{"formula": "monoclinic AlNaSe₂O₈", "sg": "#12", "xc": "DFT-PBEsol", "static permittivity": 8.0}
{"formula": "MgHf3N", "sg": "Pm-3m", "xc": "SevenNet-0 (machine-learned potential)", "longitudinal speed of sound in a polycrystal [km/s]": 4.785, "transverse speed of sound in a polycrystal [km/s]": 2.452, "elastic Debye temperature [K]": 309.5}
{"formula": "orthorhombic AlMoNb₂", "sg": "#40", "xc": "DFT-r2SCAN", "density of states within about 0.2 eV of the Fermi level [states/eV per atom]": 1.196}
{"formula": "GdIr2Ga2", "sg": "I4/mmm", "case": "-2% uniaxial strain along [001]", "xc": "DFT-HSE06", "lowest optical phonon at the zone centre (negative if imaginary) [cm⁻¹]": 88.21}